Simulation summary

monoclinic perovskite VLaO3 by PBEsol+U → static εr 24.9
KSbP2S6 (space group P21), holes by r2SCAN + spin-orbit coupling → Seebeck coefficient α for a doping density of 1e+18/cm³ at 600 K 709 μV/K, Seebeck coefficient α for a doping density of 1e+19/cm³ at 600 K 511 μV/K, Seebeck coefficient α for a doping density of 1e+20/cm³ at 600 K 318 μV/K, Seebeck coefficient α for a doping density of 1e+21/cm³ at 600 K 150 μV/K
SnAu2CaSe4 (space group No. 23) by r2SCAN and r2SCAN+rVV10 → static εr 12.7
Sr2SnSbAs (space group P21/m), at 600 K by r2SCAN+rVV10 → cubic anharmonic force as a percentage of the harmonic force at classical thermal displacements 29, four-phonon share of heat-carrying phonon scattering in per cent 12, off-diagonal contribution to lattice thermal conductivity in percent 15
TiCu4S4 (space group No. 121), 300 K by DFT (r2SCAN) → κL along a in a single 100 nm grain 2.2 W/m-K, grain-interior phonon thermal conductivity parallel to b at 100 nm grain size 2.2 W/m-K, lattice thermal conductivity along the c axis within a single 100 nm grain 1.6 W/m-K
Y2O2CN2 (space group No. 164) by DFT (r2SCAN) → position of the strongest Raman peak 222 cm-1, percentage of the total Raman spectral area in the strongest line 49, absolute Raman efficiency of the dominant peak 340 ×10⁻⁹ per cm per sr, differential Raman cross section per unit volume summed over all lines 690 ×10⁻⁹ per cm per sr, average electronic dielectric constant 3.80
Zr2Cu (space group I4/mmm) by DFT (r2SCAN) → superconducting transition temperature for μ* = 0.10 1.0 K, superconducting transition temperature for μ* = 0.16 0.29 K
BiAlF6 (space group R-3), electrons by HSE06 + spin-orbit coupling (remark: The electrons are so heavy that they may hop rather than move in bands, which the calculation assumes) → (PF/τ)_max (300 K) 14 ×10¹⁰ W/(m K² s), (PF/τ)_max (600 K) 12 ×10¹⁰ W/(m K² s), (PF/τ)_max (900 K) 8.7 ×10¹⁰ W/(m K² s)